Calculated properties

the reaction Ru(acac)3* → Ru(CH3C(O)CHC(CH2)O)(acac)2* + H* on Ru(0001) precovered with 5.7 CO per nm² (1.59 nm² cell, acac: acetylacetonate) was studied in RPBE//rev-vdW-DF2 (remark: any barrier to entering the layer is left out), where its apparent activation energy relative to the gas-phase reactant equals 2.66 eV.

Ir(CH2CHCH2)(CO)3(ads) → Ir(CH2CHCH)(CO)3(ads) + H(ads) on Ir(111) at a CH2CHCH2 precoverage of 3.1 nm⁻² (1.61 nm² surface supercell) was studied in rev-vdW-DF2 (remark: this method missed its lab check on clean surfaces' barriers; the barrier may be far too high, as the path may not begin at the reactant's lowest pose), where its apparent activation energy relative to the gas-phase reactant equals -2.26 eV.